Q: What does RPBE on rescaled PBEsol geometries give for a free-standing 1.27 nm diameter [2-1-10] nanowire of Co (P63/mmc) (30 atoms per repeat, 300 K, current along the wire) (remark: not checked against measurements; the k-mesh may miscount a channel)?
A: The ballistic conductance is 20.8 G₀, the ballistic conductance per cross-sectional area is 1.21 ×10¹⁵ S/m², the ratio to the bulk's ballistic conductance per area is 1.14, the ratio to the bulk's conductivity (at the same constant relaxation time) is 1.11 and the share of the ballistic conductance in the majority spin channel is 43 %.

Q: What does optB88-vdW on rev-vdW-DF2 geometries give for an ordered monolayer of the aminosilane C16H21NSi (O-H* + R-SiMe2(NMe2) → O-SiMe2R* + HNMe2, R = biphenyl-4-yl) on (0001)-oriented α-Al<sub>2</sub>O<sub>3</sub> with a hydroxylated surface (15.3 bridging OH sites/nm²) (3.41 molecules/nm², 2 per cell) (remark: this kind of calculation missed its lab check; such changes were mostly too negative; includes a rearrangement of the surface)?
A: The change in work function on coating (the step in the vacuum level, with no band bending) is 0.71 eV.

Task: estimate the DFT (r2SCAN) result for an In atom (with a share of the trapped electrons; neighbours O at 2.07, 2.30 and 2.56 Å; H at 2.07 Å; nearest metal In at 2.84 Å; 1.93 Å from the defect) at an O vacancy holding one H (charge -1; as H on metal; the missing O was bonded to 2 In and 1 Zn; nearest metals In at 1.9 Å, In at 2.0 Å, In at 2.6 Å, Ga at 3.2 Å and Ga at 3.3 Å) in non-crystalline InGaZnO<sub>4</sub> formed by cooling at 270 kelvin per picosecond (remark: such values missed their lab check, which had only other elements; a learned potential made the glass; metals trap two of the electrons, and in HSE06 such forms are almost never as stable as charge +1; includes a lasting rearrangement of the glass).
Answer: quadrupole coupling C_Q of ¹¹⁵In -477 MHz and field-gradient asymmetry η 0.17

Q: What does DD-PBE0 on HSE06 geometries give for a Co<sub>i</sub> center in c-silicon (charge +1, spin 1, about Td symmetry, nucleus: Co with 10 Si at 2.42 to 2.74 Å, part of the defect and with the most spin) (remark: not checked against measurements)?
A: The quadrupole coupling eQVzz/h of ⁵⁹Co is 0.00 MHz.

Task: estimate the DFT (r2SCAN) result for interstitial O atom in a TiN(001)/amorphous Al<sub>2</sub>O<sub>3</sub>/TiN(001) structure with 5.2 O/nm² added (electrode side of interface 1, 3.2 Å from the interface, 8.6×10¹³ /cm²) (remark: one site in one model).
Answer: length of the O atom's shortest bond, to Ti 1.9 Å and Bader charge of the O atom -1.15 e

Q: What does DFT (r2SCAN) give for an In atom (bonded to 5 O; 3.30 Å from the defect) at interstitial H (charge +1; as a hydroxyl; nearest metals Zn at 2.5 Å, In at 2.7 Å, In at 2.8 Å, In at 3.2 Å and In at 3.2 Å) in amorphous indium gallium zinc oxide with an atomic ratio of In:Ga:Zn = 2:1:1 (remark: not checked against measurements; a learned potential made the glass; without the cell's charged background, about 0.2 eV higher per unit of positive charge; with the core hole its sign may differ)?
A: The initial-state In 1s binding-energy shift (relative to its element's mean in the defect-free film) is -0.15 eV and the initial-state In 1s binding-energy shift (relative to the same atom without the defect) is -0.04 eV.

Task: estimate the HSE06 ΔSCF on r2SCAN+rVV10 geometries result for a surface S atom (bonded to 4 Zn; 3.8 Å below the surface's top heavy atom) of zinc-blende ZnS(110), with one H2S for each top Zn, a third of them split into SH and H (remark: its lab check passed, but had no case like this; the surface is metastable, as it has a lower form).
Answer: core-level S 2p3/2 binding energy (from the vacuum level, calibrated to one measured line) 166.48 eV and core-level S 2p3/2 binding-energy shift (relative to the substrate's own line) 0.12 eV

Task: estimate the ωB97X-D3(BJ) result for the transition state of the gas-phase abstraction ZrCl4 + CH3 → ZrCl3 + CH3Cl (doublet path).
Answer: Zr-Cl distance (breaking bond) 2.36 Å, Zr-Cl Mayer bond order (breaking bond) 0.93, C-Cl distance (forming bond) 2.08 Å and C-Cl Mayer bond order (forming bond) 0.51

Task: estimate the B2GP-PLYP-D3(BJ)//ωB97X-D3(BJ) result for the gas-phase dissociation Cu(NMe2)2 → Cu(NMe2) + NMe2 (remark: not checked against measurements).
Answer: bond dissociation energy at 0 K 1.88 eV

Q: What does DD-PBE0 on r2SCAN+rVV10 geometries give for perovskite KNbO3 ((001) film at +3% biaxial strain, space group Amm2) (remark: not checked against measurements)?
A: The theoretical band gap is 4.03 eV.

Q: What does rev-vdW-DF2 give for CH<sub>2</sub>CHCHCHCCH on the Al-terminated (001) surface of θ-phase CuAl<sub>2</sub>?
A: The zero-point energy change on adsorption is 0.02 eV, the net Bader charge on the adsorbate is -3.15 e, the work function change on adsorption (one adsorbate per 1.46 nm²) is -0.19 eV and the highest harmonic wavenumber of the adsorbate is 3039 cm-1.

Q: What does rev-vdW-DF2 give for hexagonal Laves phase zirconium dialuminide?
A: The volume is 17.6 Å³ per atom.